GGA-PBEsol gives MgZn3S2Se2 in R3m an average volume per atom of 17.5 Å^3/atom.
DFT-LDA predicts that NbSnS₂Se₂ in P6̄m2, hexagonal (remark: without LO-TO splitting) has a highest-frequency Γ mode without LO–TO splitting of 362 cm^-1.